Computed values

Within r2SCAN meta-GGA, a freestanding 0.44 nm thick membrane with (100) surface orientation, made of cubic tantalum nitride (TaN) in Fm3̄m (2 atomic layers) is found to have a density of states at the Fermi level of 0.524 states/(eV atom).